{"compound": "Si2GeN4", "space_group": "P21/m", "system": "neutral interstitial Ge (Ge_i), 28-atom cell, from the pure elements", "method": "MACE-MPA-0 (machine-learned potential)", "energy of formation [eV]": 3.94}
{"compound": "delafossite PdCoO2", "space_group": "R-3m", "system": "(11-20) surface, 5.6 Å film", "method": "LDA", "surface energy [J m⁻²]": 2.05}
{"compound": "ScSbGe2Se5", "space_group": "P3m1", "method": "r2SCAN", "remark": "doubtful", "electron effective mass m* [m_e]": 0.34}
{"compound": "hexagonal close-packed osmium", "system": "Ir on a lattice site (Ir_Os), 1 in 36", "method": "r2SCAN", "density of states within about 0.4 eV of the Fermi energy [states/eV per atom]": 0.565}
{"compound": "Sn2Te3Se", "space_group": "Cm", "method": "r2SCAN", "remark": "doubtful: it includes the strain energy of another functional's geometry", "ΔEf [eV per atom]": -0.15}
{"compound": "Ge2BiSbTeSe4", "space_group": "Cm", "method": "PBE", "mean Te–neighbor distance (2 nearest neighbors) [Å]": 2.893, "mean Se–neighbor distance (2 nearest neighbors) [Å]": 2.752}
{"compound": "CsHgSbSe2S", "space_group": "Cmc21", "method": "LDA", "average volume per atom [A^3/atom]": 29.1}
{"compound": "La4BiSb", "space_group": "I4mm", "system": "(100) surface, 7.0 Å film", "method": "PBE", "density of states within about 0.2 eV of the Fermi energy [states/eV per atom]": 1.463}
{"compound": "GeSi5N8", "space_group": "I-4", "system": "O substituting for N (O_N) (next to 1 Ge and 2 Si), 1 in 16", "method": "PBE", "calculated max. energy gap near EF [eV]": 1.544, "calculated electronic gap between occupied and empty levels [eV]": 0.128}
{"compound": "Ba3Al3SiGe2", "space_group": "R32", "system": "Zn substituting for Si, 1 in 4", "method": "r2SCAN", "remark": "doubtful: it includes the strain energy of another functional's geometry", "substitutional energy [eV]": 0.48}
{"compound": "GaSbP6", "space_group": "R3m", "system": "(11-20) surface, 7.3 Å film", "method": "PBEsol", "IP [eV]": 5.03}
{"compound": "Ag2AlGaS4", "space_group": "I-4", "system": "neutral Ga monovacancy (V_Ga), 32-atom cell", "method": "LDA", "remark": "doubtful: the moment doesn't fit the electron count, so bands are partly filled on this k-mesh", "M_tot per cell [μB]": 2.208, "highest spin moment of any atom [μB]": 0.277}